## type-A NiSi2/Si interface with a doping concentration of 3 × 10²⁰ cm⁻³
DFT-PBE results
work of separation: 2.25 J/m²

## CoSi2 on Si, type A, doped to 2.05 × 10²⁰ cm⁻³
LDA results
work of separation: 2.88 J/m²
depth of E_F in the slab's own bands: 0.00 eV
log10 of the n-type specific contact resistance: -9.14 Ω cm²
base-10 logarithm of the contact resistivity to p-type material: -8.55 Ω cm²

## ZrN/2.3 nm HfO2/0.7 nm SiO2 gate stack (cap plane: 2 Al + 1 Zr, O-plane vacancies: 3, contact-plane vacancies: 4, 2nd plane: 2 O)
DFT-PBEsol results
work of separation: 6.53 J/m²

## TiN/HfO2/SiO2 interface model with HfO2 and SiO2 thicknesses of 1.8 and 0.4 nm, 1 Al in its cap plane and 3 N in its oxygen plane
DFT-PBE results
work of separation: 7.03 J/m²

## TiC on 2.2 nm HfO2 and 0.4 nm SiO2, cap plane with 1 La, oxygen plane with 3 vacant, contact plane with 4 vacant, second plane with 1 N and 2 O
DFT-PBE results
work of separation: 7.98 J/m²

## NbN/HfO2/SiO2 interface model with HfO2 and SiO2 thicknesses of 2.5 and 0.4 nm, 3 Sc in its cap plane and 2 N in its oxygen plane
PBEsol rigid separation results
work of separation: 4.57 J/m²

## TaC metal gate on 2.5 nm HfO2 over a 0.5 nm SiO2 interfacial layer (3 N incorporated in the O plane, 2 Mo and 2 Ru in the contact plane)
DFT-PBE results
work of separation: 5.35 J/m²

## WC metal gate on 2.8 nm HfO2 over a 0.4 nm SiO2 interfacial layer (1 N incorporated in the O plane, 2 Mo and 2 Pt in the contact plane)
PBEsol rigid separation results
work of separation: 3.84 J/m²

## HfN on 2.1 nm HfO2 and 0.5 nm SiO2, oxygen plane with 3 N, contact plane with 4 W
DFT-PBEsol results
work of separation: 7.30 J/m²

## Pt/Ru/BaZrO3 (BO2 termination, ε = −2%, Ca and Ti in the oxide surface region)
LDA results
work of separation: 4.22 J/m²